formula	symmetry	theory	remark	ΔEf [eV/atom]	experiment
ordered Ta0.75Nb0.25Te2	R-3m	r2SCAN+D3(BJ)	-	-0.41	-
La2PtTe	R-3m	LDA	-	-1.31	-
ordered Sn0.75Ge0.25O	P1	rVV10	-	-1.40	-
Zn2SiO4	I-42m	LAK	doubtful: it includes the strain energy of another functional's geometry	-2.35	Zn2SiO4 (trigonal, R-3): formation enthalpy = -1642 kJ/mol
ordered MoSi0.5Ge0.5	Cmmm	r2SCAN	-	0.13	-
SrLaAu2Ga2	P-3m1	HSE06	-	-0.73	-
ordered PbSnSe0.5STe0.5	Pmmm	MACE-MPA-0 (machine-learned potential)	-	-0.42	-
ordered In0.5Ga0.5P0.5Sb0.5	Pmn21	r2SCAN	-	-0.26	-
CsGaS2	C2	r2SCAN	-	-1.25	-
ordered Ga0.75Al0.25P0.25Sb0.75	Cm	r2SCAN+D3(BJ)	doubtful: it includes the strain energy of another functional's geometry	-0.26	-
MnRuBi4	P2/m	r2SCAN	not the ground state; doubtful	0.10	-
ScZr2	I4/mmm	MACE-MPA-0 (machine-learned potential)	-	0.03	-
LaAuGaAl2	Imm2	MS2	doubtful: it includes the strain energy of another functional's geometry	-0.70	-
NiB	Pnma	LDA	-	-0.29	NiB (orthorhombic, Cmcm): formation enthalpy = -46.4 kJ/mol (298 K)
Ge2BiInTe5	Cm	optB88-vdW	doubtful: it includes the strain energy of another functional's geometry	-0.13	-
ordered LiMg0.5Cd0.5Sb	P-4m2	PET-MAD-S 1.6+D3(BJ) (machine-learned potential)	-	-0.59	-
BiSb3Te6	Pm	rVV10	-	-0.15	-
Mg2Zn2S3Te	Cmmm	MS-PBEl	-	-0.78	-
BaLu3	P4/mmm	HSE06	doubtful: it includes the strain energy of another functional's geometry	0.24	-
SrCuYS3	Cmcm	MACE-MPA-0 (machine-learned potential)	-	-1.70	-
Y2CoGa3	Cm	PBEsol	-	-0.61	-
β-BaZrP2O8	-	LDA	-	-3.21	-
Tl2GeClBr3	Immm	HSE06	-	-0.85	-
TaNb2TiN4	P3m1	HSE06	doubtful: it includes the strain energy of another functional's geometry	-1.33	-
PtSbSe	Pmn21	rev-vdW-DF2	doubtful: it includes the strain energy of another functional's geometry	-0.39	-
Cs2ThBr5I	I4mm	HSE06	-	-2.01	-
ordered Ba3Al0.5Ga0.5O5	I-42m	PBEsol	-	-2.51	-
Sr2AuN	R3m	PBEsol	-	-0.63	-
TiRhZn	P-3m1	MS2	doubtful: it includes the strain energy of another functional's geometry	-0.60	-
ordered PbZnS1.5Te0.5	R3m	PBEsol	-	-0.45	-
MgAl5	P-6m2	HSE06	-	0.06	-
ScZrRuCo	P4mm	optPBE-vdW	-	-0.55	-